Calculations on Si2H6 on Si-terminated NiSi2(111) with 15.6 Ni atoms per nm² preadsorbed (1.15 nm² of surface per periodic cell) with rev-vdW-DF2 (remark: the surface itself rearranges; an adsorbate has partly split) yield a shortest interfacial Si–Ni bond, adsorbate Si to surface Ni of 2.24 angstrom, a minimum Si(ads)-Si(surf) bond distance of 2.73 angstrom, a shortest interfacial H–Ni bond, adsorbate H to surface Ni of 1.56 angstrom, a maximum Si–H bond distance in the adsorbate of 1.72 angstrom and an adsorbate Si–Si bond length of 2.85 angstrom.